Simulation summary

Sc4Pb2O [I4/mmm] by r2SCAN+rVV10 → DFT (r2SCAN+rVV10) work of adhesion to the aluminum (111) surface 1.61 J/m^2, Al(111) interface energy σ_int from r2SCAN+rVV10 0.38 J/m^2, r2SCAN+rVV10 wetting ratio with Al(111) 0.734
TbAl2Ge2 [P-3m1] by r2SCAN+rVV10 → DFT (r2SCAN+rVV10) work of adhesion to the aluminum (111) surface 1.38 J/m^2, Al(111) interface energy σ_int from r2SCAN+rVV10 0.62 J/m^2, r2SCAN+rVV10 wetting ratio with Al(111) 0.627